Simulation summary

- SrPt4As6 (C2/c): r2SCAN energy above hull 0.0 meV/atom, cohesive energy 4.56 eV/atom, density 10.05 g/cm³, formation energy with spin-orbit coupling -0.749 eV/atom
- YMgSi2 (Pnma): r2SCAN interband ε2 (0.5 eV) 36, interband ε2 (0.75 eV) 37, interband ε2 (1 eV) 33, interband ε2 (1.25 eV) 27, interband ε2 (1.5 eV) 23, interband ε2 (2 eV) 20
- ThP7 (P2_12_12_1): r2SCAN elastic constant (C11) 144 GPa, elastic constant (C12) 47.7 GPa, elastic constant (C13) 51.0 GPa, elastic constant (C22) 161 GPa, elastic constant (C23) 32.3 GPa, elastic constant (C33) 207 GPa
- La3PTe2 (P-3m1): r²SCAN+rVV10 colour CIELAB (L*) 51, colour CIELAB (a*) -5, colour CIELAB (b*) -12, colour CIELAB (C*) 13